Compound; System; Theory; Remark; Mean energy of the majority-spin V d level in the conduction band (above the valence band edge) [eV]; Bottom of the majority-spin V d level in the conduction band (above the valence band edge) [eV]; Top of the majority-spin V d level in the conduction band (above the valence band edge) [eV]; Filling of the majority-spin V d level in the conduction band [%]; Share on V of the majority-spin V d level in the conduction band [%]
Si3Ge (space group P-4m2) in which V replaces 2.08% of the Si atoms (7.5×10²⁰ cm⁻³); ordered alloy host, neutral dopants in a periodic supercell, site with 2 Si and 2 Ge neighbors, lattice fixed at undoped r2SCAN values, C_2v site, without spin-orbit coupling; LAK on r2SCAN geometries; "not checked against measurements; another form is close in energy, and other methods may prefer it"; 1.40; 1.11; 1.89; 0.0; 49